Simulation summary

1. F-exchanged hydroxylated monoclinic HfO₂(1̄11) slab with 2.3 terminal and 2.3 bridging OH nm⁻² and 3.1 F nm⁻² in place of OH, recoil ejection of HfF from the surface, HfF incl. shared ligands, outward surface-normal kick, 6 Hf-O, 1 F-Hf surface bonds, Hf 2.66 Å below the top atom, 1.31 nm² cell, 0 K: r2SCAN molecular dynamics (remark: not checked against measurements; may be off, as the trajectory didn't conserve energy well) estimated outward translational kinetic energy of emitted HfFO₂ far from the surface, given a recoil of 22.49 eV 1.66 eV